DFT (PBEsol) predicts that MgCdSeS (Pmm2) (-2.25% biaxial strain in the (001) plane, other dimensions held) (remark: without LO-TO splitting) has a highest optical phonon frequency at Γ of 285 1/cm.

SevenNet-l3i5 (machine-learned potential) gives CuAsS (Pmn21, #31) a bulk modulus K of 82 GPa.